crystal, space group, case, functional, remark, result
Be8Sn7GeAs12P4, "P1, triclinic", (011) face, r²SCAN, may be polar, surface energy γ 0.9 J/m^2
NiMnIn2O6, "P21/c, monoclinic", -, r²SCAN+U, -, volumetric strain ΔV/V0 due to filling with Li 18.7 %; average lithium insertion voltage 2.09 V; decomposition energy after filling with lithium (negative if stable) 113 meV per atom; inserted Li per f.u. 1; average binding energy of interstitial Li 2.09 eV